MoF6* → MoF5* + F* on Mo(110) already carrying 10.7 × 10¹⁴ CO/cm² (lateral cell area: 1.12 nm²) was studied in harmonic transition-state theory on rev-vdW-DF2 (remark: this method missed its lab check on clean surfaces' barriers; may be too fast, as any rise to the separated fragments isn't counted), where its log10 k_f(200 °C) in s⁻¹ equals 9.1, its log10 k_f(300 °C) in s⁻¹ equals 9.6 and its log10 k_f(400 °C) in s⁻¹ equals 10.0.
Within HSE06-D3(BJ)//r²SCAN+rVV10 with a ωB97M-V cluster correction, the reaction O-SiH(NMe2)2* + OH → O-SiH(NMe2)(OH)* + NMe2 (ligand's substitution by a radical; following O-H* + SiH(NMe2)3 → O-SiH(NMe2)2* + HNMe2; the grafted Si is bonded to one O of the surface) on (101) face of α-cristobalite (SiO2) bearing 4.9 single silanols (≡Si–OH) per square nanometre (lateral cell size 1.63 nm²) (remark: not checked against measurements; a higher saddle may lie on the way; an electron probably moves, or a bond changes, on adsorption; the surface has already gained unpaired spins) is found to have an activation energy E_a measured from the adsorbed state of 0.23 eV.
A Ga atom (bonded to 4 O at 1.82 to 1.89 Å) in a-InGaO (In:Ga = 1:5) (quenched, defect-free, sample ID 3) was studied in r²SCAN with semicore states (remark: such values missed their lab check; a learned potential made the glass), where its gallium-71 quadrupolar coupling C_Q equals -20.0 MHz.
An In atom (bonded to 6 O; 3.05 Å from the defect) at interstitial H (charge -1; as a hydroxyl; nearest metals Ga at 2.2 Å, Zn at 2.3 Å, In at 2.4 Å, In at 3.0 Å and In at 3.0 Å) in a-InGaZnO (In:Ga:Zn = 2:1:1) was studied in HSE06 on r²SCAN geometries (remark: such values missed their lab check, which had only other elements; a learned potential made the glass; it may ionize in a larger cell; metals trap two of the electrons, and in HSE06 such forms are almost never as stable as charge +1), where its ¹¹⁵In nuclear quadrupole coupling constant (C_Q) equals -149 MHz.
Within LAK on r²SCAN geometries, an In atom (neighbours O at 2.08, 2.13, 2.14 and 2.16 Å; H at 1.85 Å; nearest metal In at 3.26 Å; 1.85 Å from the defect) at an O vacancy holding one H (charge +1; as H on metal; the missing O was bonded to 4 In; nearest metals In at 1.9 Å, In at 2.3 Å, In at 2.6 Å, In at 2.8 Å and In at 3.3 Å) in a-InGaO (In:Ga = 3:1) (remark: such values missed their lab check, which had only other elements; a learned potential made the glass) is found to have a ¹¹⁵In nuclear quadrupole coupling constant (C_Q) of 204 MHz and an electric-field-gradient (EFG) asymmetry η of 0.60.
Cd on Al's site in wurtzite AlN (space group P63mc) (charge 0, spin 1/2, about C3v symmetry, nucleus: N with 3 Al at 1.83 to 1.87 Å and 1 Cd at 2.12 Å, 3.49 Å from the atom with the most spin, mean of 3 alike) was studied in r²SCAN on HSE06 geometries, where its ¹⁴N quadrupole coupling constant e²qQ/h equals 1.20 MHz and its spin density integrated over the atom's Voronoi cell equals 0.063 electrons.
Si–Si bond scission by OH⁻ in water for the silicon model cluster Si(SiH3)2(OH)–SiH3 (4 additional explicit water molecules, 1 M etchant, associative mechanism) was studied in B3LYP-D4/C-PCM (remark: this method missed its lab check), where its Gibbs energy change at 25 °C on going from the structure at the foot of the ωB97M-V barrier to the one at its top equals 53.9 kJ/mol.
Within LAK on r²SCAN geometries, an O atom (bonded to 3 In and 1 Zn; 3.72 Å from the defect) at an O vacancy (charge +2; the missing O was bonded to 1 In, 1 Ga and 2 Zn; nearest metals Zn at 1.9 Å, Zn at 2.2 Å, Ga at 2.4 Å, In at 2.6 Å and Zn at 3.1 Å) in a-InGaZnO (In:Ga:Zn = 5:1:6) (remark: such values missed their lab check; a learned potential made the glass) is found to have a ¹⁷O QCC (C_Q) of 2.15 MHz.
Within r²SCAN-D4/SMD//B3LYP-D4, Si-H bond oxidation by H2O2 in aqueous solution (Si cluster model Si(SiH3)3-H) (extra explicit H2O: 4, etchant: 1 mol/L, reaction type: multistep oxidation) (remark: this method missed its lab check) is found to have a Gibbs free energy barrier at 25 °C (largest rise from the reactants or any preceding minimum) of 102.9 kJ/mol and a log10 of the per-bond transition state theory rate in s⁻¹ at 25 °C in 1 M etchant of -5.2.
Within PBE0-D3(BJ) on r²SCAN+rVV10 geometries, the reaction C=C + NH3 → C(NH2)-CH of one molecule with one C=C bond in hydrogenated amorphous carbon (a-C:H) with 36% H (modelled as C96H54) (at one 1.35 Å bond picked for a low transition state and for a low product, with the attacked C bonded to 1 H and 2 C, and the double bond's other C to 1 H and 2 C at angles of 118° and 126° to the bond) (remark: not checked against measurements; the glass is a bond-switching model) is found to have an encounter complex energy relative to the infinitely separated molecule and glass of -0.41 eV.
A substitutional ruthenium dopant (RuC) in C (space group Fd-3m) (charge +1, spin 1/2, about D2d symmetry, nucleus: Ru with 12 C at 1.82 to 2.58 Å, part of the defect and with the most spin) was studied in DD-PBE0 on HSE06 geometries, where its spin density integrated over the atom's Voronoi cell equals 0.763 electrons.
the gas-phase conversion of MoCl2I2 to MoClI3 via protonolysis by HI with release of HCl was studied in PBE0-D3(BJ)//ωB97X-D3(BJ) (remark: the same calculation in ωB97M-V missed its lab check on transition metals' reaction enthalpies), where its enthalpy of reaction at 298 K equals -10.8 kJ/mol.
the ligand redistribution WH(O)F3(g) + SiH4(g) → WH2(O)F2(g) + SiH3F(g) was studied in transition-state theory with Eckart tunneling on PBE0-D3(BJ)//ωB97X-D3(BJ) (ωB97X-V for some structures) (remark: not checked against measurements; part of the path wasn't followed, so the barrier may be higher), where its log10 of the high-pressure-limit rate constant (cm³ molecule⁻¹ s⁻¹) at 100 °C equals -23.5, its log10 of the high-pressure-limit rate constant (cm³ molecule⁻¹ s⁻¹) at 200 °C equals -21.4, its log10 of the high-pressure-limit rate constant (cm³ molecule⁻¹ s⁻¹) at 300 °C equals -19.9 and its log10 of the high-pressure-limit rate constant (cm³ molecule⁻¹ s⁻¹) at 400 °C equals -18.9.
Sn solute at the (11-22)[1-100] STGB in hcp Ru (occupying Ru lattice sites, 4.23 solutes per nm²) was studied in r²SCAN, where its minimum Sn-Ru internuclear distance equals 2.65 angstrom, its q_Bader(Sn solute) equals 0.64 e and its increase in normal expansion over the pure, solute-free grain boundary equals 0.13 angstrom.
Within r²SCAN, AlAs (F-43m) at a substitutional C doping level of 6.8×10²⁰ cm⁻³ (As-site dopant fraction x = 3.12%) (periodic arrangement of neutral dopant atoms, cell size and shape as in the undoped r2SCAN bulk) (remark: not checked against measurements) is found to have a difference in Fermi level depth in the valence band (with SOC minus without, undoped host, rigid bands, equal hole count) of 0.077 eV.
An O atom (bonded to 3 Ga; 2.46 Å from the defect) at an O vacancy holding one H (charge -1; as H on metal; the missing O was bonded to 3 Ga; nearest metals Ga at 1.4 Å, Ga at 1.7 Å, Ga at 2.1 Å, Ga at 3.1 Å and Ga at 3.5 Å) in glassy Ga2O3 was studied in HSE06 on r²SCAN geometries (remark: such values missed their lab check; a learned potential made the glass; metals trap two of the electrons), where its ¹⁷O QCC (C_Q) equals 4.95 MHz.
Ge on Si's site next to P on Si's site in beta-Si3N4 (space group P63/m) (charge 0, spin 1/2, about C1 symmetry, nucleus: N with 2 Si at 1.66 to 1.69 Å and 1 Ge at 1.88 Å, 1.88 Å from the atom with the most spin) was studied in PBEsol on HSE06 geometries (remark: this charge is never the stable one), where its isotropic part of the nitrogen-14 hyperfine tensor equals 70.0 MHz, its ¹⁴N anisotropic hyperfine constant b (A∥ = a + 2b) equals 6.04 MHz, its ¹⁴N quadrupole coupling constant e²qQ/h equals -1.98 MHz and its spin density integrated over the atom's Voronoi cell equals 0.140 electrons.
Y on Al's site in NiAl (space group Pm-3m) was studied in r²SCAN (remark: not checked against measurements), where its defect formation energy of dissolved Y, chemical potentials fixed by bulk Y and bulk Al equals 2.27 eV.
Within r²SCAN+rVV10, a substrate-free Hf0.5Zr0.5O2 film with a thickness of 8 cation layers, cut parallel to the (011) plane of the polar Pca21 crystal (polar along c, Hf and Zr ordered in alternate layers, after adsorption of 3 H2O on each face of the 37 Å² cell) (remark: this method missed its lab check; includes the effect of the field from its faces' net charge; the bare film is only metastable) is found to have an average adsorption energy E_ads per H2O molecule, referenced to the clean slab (negative if favourable) of -1.543 eV.
Within r²SCAN, an H atom (neighbours Zn at 1.82 Å (which has 3 O), Zn at 1.87 Å (3 O), In at 1.97 Å (5 O); nearest O at 2.70 and 2.73 Å) at an O vacancy holding two H (charge 0; as two H on metals; the missing O was bonded to 1 In and 3 Zn; nearest metals Zn at 1.8 Å, In at 1.9 Å, Zn at 2.0 Å, Zn at 3.2 Å and Zn at 3.2 Å) in reduced-density amorphous InGaZnO4 (ρ = 4.75 g cm⁻³) (remark: such values missed their lab check, which had only other elements; a learned potential made the glass; includes a lasting rearrangement of the glass) is found to have a ²H quadrupole coupling C_Q (eQV_zz/h) of -0.040 MHz and an electric-field-gradient (EFG) asymmetry η of 0.80.
Within r²SCAN, an O atom (bonded to 2 Ga and 1 Zn; to 3 Ga without the defect; 2.54 Å from the defect) at interstitial H (charge +1; as a hydroxyl; nearest metals Ga at 2.4 Å, Zn at 2.5 Å, Zn at 2.6 Å, Ga at 2.7 Å and Ga at 3.0 Å) in a-GaZnO (Ga:Zn = 2:1) (remark: not checked against measurements; a learned potential made the glass; includes a lasting rearrangement of the glass; without the cell's charged background, about 0.2 eV higher per unit of positive charge; with the core hole its sign may differ) is found to have an initial-state O 1s binding energy relative to the average for oxygen in the defect-free film of -0.90 eV and an initial-state O 1s core-level binding energy shift relative to the same atom in the defect-free structure of -1.11 eV.
A Zn atom (bonded to 5 O; 2.55 Å from the defect) at interstitial H (charge +1; as a hydroxyl; nearest metals In at 2.5 Å, Zn at 2.5 Å, In at 2.6 Å, In at 2.8 Å and In at 3.0 Å) in amorphous In-Ga-Zn oxide (In:Ga:Zn = 4:1:1) was studied in HSE06 on r²SCAN geometries (remark: such values missed their lab check; a learned potential made the glass; the sign means little, as η is near 1), where its ⁶⁷Zn C_Q equals 16.8 MHz.
antimony cluster (n = 2) on a bare WC(0001) substrate with an tungsten-terminated surface (most stable structure located, not reacted with the substrate) was studied in PBEsol (remark: the same calculation in r2SCAN+rVV10 missed its lab check), where its E_b = [n E_adatom/slab − E_cluster/slab − (n − 1) E_slab]/n equals 0.03 eV, its adatom detachment energy (one atom, final state an isolated adatom) equals 0.06 eV and its average energy per atom needed to remove all atoms of the cluster from the surface to vacuum as free atoms equals 4.84 eV.
Within harmonic transition-state theory on RPBE//rev-vdW-DF2, the surface reaction Si2Cl6* → SiCl2SiCl3* + Cl* on CoSi (100), Co/Si-terminated, carrying 1.9 EtCp per nm² beforehand (lateral cell area: 1.56 nm²) (remark: may be too fast, as any rise to the separated fragments isn't counted; the reactant is unbound in this method, so this means little) is found to have a log10 k_f(200 °C) in s⁻¹ of 12.2, a log10 k_f(300 °C) in s⁻¹ of 12.3 and a log10 k_f(400 °C) in s⁻¹ of 12.4.
Within harmonic transition-state theory on RPBE//rev-vdW-DF2, the reaction Ni(CH2CHCH2)(Cp)* → Ni(CH2CHCH2)* + (Cp)* on Ni-terminated δ-Ni2Si(100) (axes b < a < c) precovered with 4.8 I per nm² (lateral cell area: 1.05 nm²) (remark: the layer rearranges into a higher form than its reference, and a lower one may exist; may be too fast, as any rise to the separated fragments isn't counted; the reactant is unbound in this method, so this means little) is found to have a log10 k_f(200 °C) in s⁻¹ of -10.9, a log10 k_f(300 °C) in s⁻¹ of -7.0 and a log10 k_f(400 °C) in s⁻¹ of -4.3.
Within HSE06, N on C's site next to interstitial N in 4H-SiC (space group P63mc) (on the quasi-cubic site of C, net spin 1 μB at charge +1 and 0 μB at charge 0, in a metastable form at charge 0) (remark: it has rearranged away from the named sites; such energies were too low in their lab check) is found to have a photon energy of vertical emission on electron capture at charge +1, if radiative of 0.64 eV, an E_abs for electron photoemission to the conduction band from q = 0 (vertical) of 2.80 eV, a vertical emission energy for recombination of a valence band hole with the defect in charge state 0 of 0.34 eV and an optical ionization energy (vertical) for hole detrapping from charge +1 of 2.50 eV.
Co_3 supported on the asymmetric-dimer p(2×2) Si0.5Ge0.5(100) surface, no adsorbates (lowest-energy configuration found, surface reaction allowed) was studied in r²SCAN+rVV10 (remark: this method missed its lab check; an atom lies within the surface; it reacts with the surface, and a lower structure may well be missing; the reference is hcp Co, though this method puts fcc lower), where its energy per atom above the bulk-metal reference equals 0.74 eV.
A surface N atom (bonded to 3 Ga, and to Cl of the adsorbate; level with the adsorbate-free surface's top heavy atom) beside reacted Cl2 (split into Cl (on N) and Cl (on Ga)) on bare GaN(10-10) surface (at a coverage of 1.01/nm²) was studied in r²SCAN on r²SCAN+rVV10 geometries (remark: other products may be lower), where its Bader atomic charge q(N) in the electronic ground state equals -1.11 e.
the aqueous cleavage of the W-N bond of WO2(OH)-NHWO2OH (a cluster model of the oxidised surface of a nitride of W) by HCl (3 further explicit waters, etchant at 1 mol/L, its parts already together, a path on which the metal first binds the new group) was studied in ωB97M-V/C-PCM//B3LYP-D4 (remark: this method missed its lab check; the metal has fewer neighbors than in many solids, so may react far more easily than its film; the metal may hold too few waters; ωB97M-V's barriers on metals are below measured ones; forms with a further bridge, which can be much lower, were left out), where its Gibbs free energy barrier at 25 °C (largest rise from the reactants or any preceding minimum) equals 40.9 kJ/mol and its base-10 logarithm of the per-bond Eyring rate in s⁻¹ at 25 °C and a pre-associated etchant concentration of 1 mol L⁻¹ equals 5.6.
A surface O atom (bonded to H and 2 La, and to Si of the adsorbate; donating an H bond to O; 0.2 Å above the adsorbate-free surface's top heavy atom) beside the adsorbed product of the step O-H* + Si2Cl6 → O-Si(SiCl3)Cl2* + HCl (SiCl3 = trichlorosilyl) on hydroxylated hexagonal La2O3(0001) surface at a coverage of 10.0 OH nm⁻² (at a coverage of 0.83/nm²) was studied in r²SCAN on r²SCAN+rVV10 geometries (remark: one of several forms of this termination; the surface is metastable, as it has a lower form; the product may have lower forms; a little less sure, as it converged slowly), where its Bader charge on core-ionised O, counting the hole's positive charge equals -0.94 e.
Within r²SCAN, AlAs (space group F-43m) doped with Mg to 1.4×10²¹ cm⁻³ (6.25% substitution of Al) (periodic arrangement of neutral dopant atoms, cell size and shape as in the undoped r2SCAN bulk) (remark: the same calculation in HSE06 missed its lab check) is found to have a SOC-induced change in optical effective mass (undoped host, rigid bands, same hole concentration) of 22 %.
the gas-phase dissociative electron attachment e⁻ + MoO2(OiPr) → MoO(OiPr)⁻ + O was studied in CCSD(T)//ωB97X-D3(BJ) (remark: not checked against measurements; some of this molecule's thresholds have a large triples correction), where its thermodynamic threshold energy at 0 K equals 5.41 eV.